Calculated properties

At the PW6B95-D3(BJ)//ωB97X-D3(BJ) level, the gas-phase protolysis PtF6 + HI → PtF5I + HF (remark: the same calculation in ωB97M-V missed its lab check on activation energies; one step's saddle wasn't found in DFT; strong spin-orbit coupling is left out) shows an enthalpy of the transition state at 298 K relative to the separated reactants for step 2 of 2 on the triplet pathway of -169.2 kJ/mol.
According to PW6B95-D3(BJ)//ωB97X-D3(BJ), the gas-phase ligand exchange Cu(dmap)2 + AlH(CH3)2 → CuH(dmap) + Al(dmap)(CH3)2 (dmap: 1-dimethylamino-2-propoxide) (remark: not checked against measurements) has a doublet-path TS enthalpy at 298 K, elementary step 2 of 2, from separated reactants of -113.4 kJ/mol.
According to PBE0-D3(BJ)//ωB97X-D3(BJ), the gas-phase protolysis TiCpCl3 + N2H4 → Ti(NH2NH)CpCl2 + HCl (remark: the same calculation in ωB97M-V missed its lab check on activation energies; one step's saddle wasn't found in DFT) has an enthalpy of the singlet transition state for step 1 of 2 relative to the separated reactants at 298 K of -2.2 kJ/mol.
At the PBE0-D3(BJ)//ωB97X-D3(BJ) level, the homogeneous gas reaction in which Nb(CH₃)₃Cl₂ and BH₃ swap ligands to yield NbH(CH₃)₂Cl₂ and BH₂CH₃ (remark: not checked against measurements; part of the path wasn't followed, so the barrier may be higher) shows a relative enthalpy ΔH of the singlet TS at 298 K (separated reactants as zero) of 15.3 kJ/mol.
According to ωB97M-V//ωB97X-D3(BJ), the gas-phase abstraction Ru(CH3)Cp(CO)2 + O → Ru(CH2)Cp(CO)2 + OH (remark: this method missed its lab check on activation energies; one step's saddle wasn't found in DFT) has an enthalpy of the transition state at 298 K relative to the separated reactants for step 1 of 2 on the triplet pathway of -6.5 kJ/mol.
At the ωB97M-V//ωB97X-D3(BJ) level, the gas-phase ligand exchange Rh(acac)(cod) + SiCl4 → Rh(cod)Cl + SiCl3OC(CH3)(CHC(CH3)(O)) (acac: acetylacetonate, cod: 1,5-cyclooctadiene) (remark: not checked against measurements) shows an enthalpy of the singlet transition state for step 2 of 2 relative to the separated reactants at 298 K of 10.8 kJ/mol.
According to PW6B95-D3(BJ)//ωB97X-D3(BJ), the gas-phase ligand exchange MoO2(acac)2 + BH3 → MoH(O)2(acac) + BH2OC(CH3)(CHC(CH3)(O)) (acac: acetylacetonate) (remark: not checked against measurements) has an enthalpy of the singlet transition state for step 2 of 2 relative to the separated reactants at 298 K of -13.3 kJ/mol.
At the ωB97M-V//ωB97X-D3(BJ) level, the gas-phase reaction Mo(N(CH3)2)4 + cyclo[OSiH2OSiH2] → Mo(OSiH2OSiH2N(CH3)2)(N(CH3)2)3 (second reactant: a molecular model of a siloxane ring of two Si; surface modeled: silica) (remark: not checked against measurements; part of the path wasn't followed, so the barrier may be higher) shows an enthalpy of the singlet transition state for step 2 of 2 relative to the separated reactants at 298 K of -72.5 kJ/mol.
At the ωB97M-V//ωB97X-D3(BJ) level, the gas-phase ligand exchange MoO2(acac)2 + SiH3N(CH3)2 → MoO2(N(CH3)2)(acac) + SiH3OC(CH3)(CHC(CH3)(O)) (acac: acetylacetonate) (remark: not checked against measurements) shows an enthalpy of the singlet transition state for step 2 of 2 relative to the separated reactants at 298 K of 19.3 kJ/mol.
According to r2SCAN-D4//ωB97X-D3(BJ), the gas-phase silylation Pt(CH₃)₂(cod) + SiH₂Cl₂ → Pt(SiHCl₂)(CH₃)(cod) + CH₄ (cod: 1,5-cyclooctadiene) (remark: not checked against measurements) has an enthalpy of the singlet transition state for step 2 of 2 relative to the separated reactants at 298 K of 36.3 kJ/mol.
According to ωB97M-V//ωB97X-D3(BJ), the insertion WF₆(g) + GeH₂(g) → W(GeH₂F)F₅(g) (remark: this method missed its lab check on activation energies) has an enthalpy of the singlet transition state for step 1 of 2 relative to the separated reactants at 298 K of 18.2 kJ/mol.
At the r2SCAN-D4//ωB97X-D3(BJ) level, the gas-phase silylation Ir(cod)Cp + SiH4 → Ir(SiH3)(cod) + CpH (cod: 1,5-cyclooctadiene) (remark: not checked against measurements; a lower saddle may exist) shows an enthalpy of the singlet transition state for step 2 of 2 relative to the separated reactants at 298 K of 102.7 kJ/mol.
At the PBE0-D3(BJ)//ωB97X-D3(BJ) level, the gas-phase silylation Ir(hfac)(CO)2 + SiH4 → Ir(SiH3)(CO)2 + Hhfac (Hhfac: hexafluoroacetylacetone (enol), hfac: hexafluoroacetylacetonate) (remark: not checked against measurements) shows an enthalpy of the singlet transition state for step 1 of 2 relative to the separated reactants at 298 K of 45.0 kJ/mol.
According to PW6B95-D3(BJ)//ωB97X-D3(BJ), the gas-phase silylation Pt(acac)2 + SiH₂Cl₂ → Pt(SiHCl₂)(acac) + Hacac (Hacac: acetylacetone (enol), acac: acetylacetonate) (remark: not checked against measurements) has an enthalpy of the singlet transition state for step 2 of 2 relative to the separated reactants at 298 K of 40.2 kJ/mol.
According to ωB97M-V//ωB97X-D3(BJ), the gas-phase protolysis ScCp3 + N2H4 → Sc(NH2NH)Cp2 + CpH (remark: this method missed its lab check on activation energies) has an enthalpy of the singlet transition state for step 1 of 2 relative to the separated reactants at 298 K of 2.5 kJ/mol.
According to ωB97M-V//ωB97X-D3(BJ), the gas-phase ligand exchange Rh(EtCp)(CO)2 + AlH3 → RhH(CO)2 + AlH2(EtCp) (remark: not checked against measurements) has an enthalpy of the singlet transition state for step 2 of 2 relative to the separated reactants at 298 K of -36.4 kJ/mol.
According to PW6B95-D3(BJ)//ωB97X-D3(BJ), the gas-phase ligand exchange Ru(acac)2(CO)2 + AlCl3 → Ru(acac)Cl(CO)2 + Al(acac)Cl2 (acac: acetylacetonate) (remark: not checked against measurements) has an enthalpy of the singlet transition state for step 2 of 2 relative to the separated reactants at 298 K of -135.2 kJ/mol.
According to ωB97M-V//ωB97X-D3(BJ), the homogeneous gas reaction in which RuOF₄ and Al(CH₃)₂Cl swap ligands to yield RuOClF₃ and Al(CH₃)₂F (remark: not checked against measurements) has an enthalpy of the singlet transition state for step 2 of 2 relative to the separated reactants at 298 K of -84.8 kJ/mol.
At the ωB97M-V//ωB97X-D3(BJ) level, the vapor-phase conversion of PtCl₂(CO)₂ to Pt(CH₃C(O)O)Cl(CO)₂ by protonolysis with CH₃C(O)OH (byproduct HCl) (remark: this method missed its lab check on activation energies) shows an enthalpy of the singlet transition state for step 1 of 2 relative to the separated reactants at 298 K of 28.1 kJ/mol.
At the r2SCAN-D4//ωB97X-D3(BJ) level, the gas-phase reaction Mo(CO)5 + SiH(OSiH3)3 → MoH(Si(OSiH3)3)(CO)5 (second reactant: a molecular model of a hydride; surface modeled: silica) (remark: not checked against measurements; the saddle lies below the product; a lower saddle may exist; part of the path wasn't followed, so the barrier may be higher) shows a relative enthalpy ΔH of the singlet TS at 298 K (separated reactants as zero) of -77.9 kJ/mol.
According to PW6B95-D3(BJ)//ωB97X-D3(BJ), the gas-phase ligand exchange Rh(EtCp)(chd) + AlH3 → RhH(chd) + AlH2(EtCp) (chd: 1,3-cyclohexadiene) (remark: not checked against measurements) has an enthalpy of the singlet transition state for step 1 of 2 relative to the separated reactants at 298 K of 3.2 kJ/mol.
According to ωB97M-V//ωB97X-D3(BJ), the gas-phase protolysis Ru(C2H5)Cp(CO)2 + HBr → RuCpBr(CO)2 + C2H6 (remark: this method missed its lab check on activation energies) has an enthalpy of the singlet transition state for step 2 of 2 relative to the separated reactants at 298 K of 38.4 kJ/mol.
At the r2SCAN-D4//ωB97X-D3(BJ) level, the gas-phase ligand exchange Rh(C2H4)2(acac) + AlCl3 → Rh(C2H4)2Cl + Al(acac)Cl2 (acac: acetylacetonate) (remark: not checked against measurements) shows an enthalpy of the singlet transition state for step 1 of 2 relative to the separated reactants at 298 K of -26.8 kJ/mol.
At the PBE0-D3(BJ)//ωB97X-D3(BJ) level, the gas-phase reaction Ru(cyclo[CHCHCHCHN])(EtCp) + SiH(OSiH3)3 → RuH(cyclo[CHCHCHCHN]) + Si(OSiH3)3(cyclo[C(CH2CH3)CHCHCHCH]) (second reactant: a molecular model of a hydride; surface modeled: silica) (remark: not checked against measurements) shows an enthalpy of the singlet transition state for step 1 of 2 relative to the separated reactants at 298 K of 78.1 kJ/mol.
At the PW6B95-D3(BJ)//ωB97X-D3(BJ) level, the gas-phase ligand exchange Ni(CH2CHCH2)Cp + SiCl(CH3)3 → NiCpCl + Si(CH2CHCH2)(CH3)3 (remark: not checked against measurements; DFT didn't confirm the whole path; part of the path wasn't followed, so the barrier may be higher) shows a relative enthalpy ΔH of the singlet TS at 298 K (separated reactants as zero) of 141.1 kJ/mol.
At the PW6B95-D3(BJ)//ωB97X-D3(BJ) level, the gas-phase ligand exchange TaCp(CO)4 + AlH3 → TaH(CO)4 + AlH2Cp (remark: not checked against measurements) shows an enthalpy of the singlet transition state for step 1 of 2 relative to the separated reactants at 298 K of 53.9 kJ/mol.
At the r2SCAN-D4//ωB97X-D3(BJ) level, the homogeneous gas reaction in which RhF₆ and In(CH₃)₃ swap ligands to yield Rh(CH₃)F₅ and In(CH₃)₂F (remark: not checked against measurements; DFT didn't confirm the whole path) shows a transition-state enthalpy (298 K, quartet, step 2 of 2) relative to infinitely separated reactants of -225.9 kJ/mol.
According to ωB97M-V//ωB97X-D3(BJ), the gas-phase reaction PtHF₅ + H₂ → PtH₂F₄ + HF (remark: this method missed its lab check on activation energies; DFT didn't confirm the whole path; a species has a lower, rearranged form; strong spin-orbit coupling is left out) has an enthalpy of the transition state at 298 K relative to the separated reactants for step 2 of 2 on the triplet pathway of -131.9 kJ/mol.
According to r2SCAN-D4//ωB97X-D3(BJ), the gas-phase exchange Ru(CH₂CHCH₂)₂(cod) + AlCl₃ = Ru(CH₂CHCH₂)(cod)Cl + Al(CH₂CHCH₂)Cl₂ (cod: 1,5-cyclooctadiene) (remark: not checked against measurements) has an enthalpy of the singlet transition state for step 1 of 2 relative to the separated reactants at 298 K of 5.6 kJ/mol.
At the PBE0-D3(BJ)//ωB97X-D3(BJ) level, the gas-phase protolysis Ta(NH2)Br4 + NH3 → Ta(NH2)2Br3 + HBr (remark: the same calculation in ωB97M-V missed its lab check on activation energies) shows an enthalpy of the singlet transition state for step 2 of 2 relative to the separated reactants at 298 K of 16.6 kJ/mol.
At the CCSD(T)//ωB97X-D3(BJ) level, the gas-phase oxidative addition of HBr to Mo(CO)₅ to form MoHBr(CO)₅ (remark: the same calculation in ωB97M-V missed its lab check on activation energies; part of the path wasn't followed, so the barrier may be higher; its basis overbinds saddles with such heavy atoms, so the barrier is probably too low) shows an enthalpy of the singlet transition state for step 2 of 2 relative to the separated reactants at 298 K of -48.0 kJ/mol.
At the ωB97M-V//ωB97X-D3(BJ) level, the homogeneous gas reaction in which TaH(CH₃)₂Cl₂ and BH₃ swap ligands to yield TaH₂(CH₃)Cl₂ and BH₂CH₃ (remark: not checked against measurements) shows an enthalpy of the singlet transition state for step 2 of 2 relative to the separated reactants at 298 K of -107.1 kJ/mol.